Simulation summary

| Compound | Symmetry | Case | measured | Functional | Result |
|---|---|---|---|---|---|
| KLiS | P6₃/mmc, hexagonal | - | - | r2SCAN | formation energy per atom -1.38 eV atom⁻¹ |
| KMgAs | P4/nmm, tetragonal | - | - | r2SCAN | formation energy per atom -0.85 eV atom⁻¹ |
| ThGeO₄ | I4₁/a, tetragonal | - | bulk modulus 184 GPa (scheelite) | r2SCAN | incompressibility 189 GPa |
| NiMnTiO4 | P4322 | - | - | HSE06 | highest zone-centre vibrational wavenumber from HSE06, excluding the LO shift 715 1/cm; HSE06 integrated intensity of the strongest infrared band 887 km/mol per formula unit; volume-normalised total infrared band strength at the HSE06 level 85.18 km/mol per Å³; fraction of the total IR intensity in the strongest line (HSE06) 14 % |
| Ti₂GaC MAX phase | P6₃/mmc, hexagonal | - | - | r2SCAN, Reuss's bound at 300 K | Reuss bulk modulus K_R at 300 K (r2SCAN) 144.9 GPa |
| Sn₃As₂Te₂S₄ | R-3m, rhombohedral | - | - | r2SCAN+rVV10 | formation energy per atom -0.25 eV atom⁻¹ |
| MgAg3 | I4/mmm | - | - | r2SCAN with the coupling to phonons | r2SCAN Sommerfeld coefficient 3.08 mJ/(mol K²) |
| Ba₂TmCu₃O₇ | Pmmm, orthorhombic | - | - | r2SCAN | width of the energy window where the principal components of Re ε differ in sign 0.33 eV; chroma C* 6; L* value 51.2; colour coordinate a* 5; yellowness (b*) 3; minimum principal-axis plasma energy ħω_p,min 0.65 eV |
| Be₅Te₃Se₂ | C2, monoclinic | temperature: 300, mass of: Be, mass: 63.5 | - | Boltzmann equation in r2SCAN, with Be's mass set to 63.5 | average lattice thermal conductivity at 300 K (BTE, r2SCAN) with the atomic mass of one element changed 21.71 W/mK; maximum directional κ_L at 300 K from the r2SCAN phonon Boltzmann transport equation with one element's mass modified 22.79 W/mK; κ_lat along the lowest-conductivity axis (T = 300 K, BTE, r²SCAN, mass of one atomic species changed) 20.90 W/mK; r2SCAN-BTE phonon thermal conductivity anisotropy factor (highest/lowest direction) at 300 K after changing the atomic mass of one element 1.09; isotopically pure average lattice thermal conductivity at 300 K (r2SCAN, BTE, one element's mass changed) 22.63 W/mK; average frequency-normalised phonon broadening at 300 K from Boltzmann transport in r2SCAN with a modified mass for one element 0.42 % |
| L12 ZrAl₃ | - | - | - | r2SCAN | magnetic moment 0.00 μB/atom |
| Nb2Te | P4/nmm | - | - | r2SCAN+D4 | formation energy per atom -0.35 eV atom⁻¹ |
| NaAgGa₂O₄ | I-4, tetragonal | - | - | AMSET without the carriers' screening of phonons (r2SCAN's bands fitted to HSE06's, with spin-orbit coupling) | relative contribution of polar optical phonons to electron scattering in the pure crystal at 900 K 95 %; AMSET peak σS² along the most favourable axis divided by σS² along the least favourable axis at equal n-type doping and 900 K 1.0; (S²σ)_max along the best-performing axis (n-type, T = 900 K, AMSET) 2.7 μW/(cm K²); electrical conductivity σ calculated with AMSET for 10¹⁹ cm⁻³ electron doping at 900 K 19 S/cm; AMSET carrier mobility at an n-type doping level of 10¹⁹ cm⁻³ and T = 900 K 12 cm²/(V s) |